Hf2La2O7 pyrochlore (element: La) was studied in r2SCAN, harmonic, where its 1D u_rms(La) at 298 K (r2SCAN) equals 0.081 Å.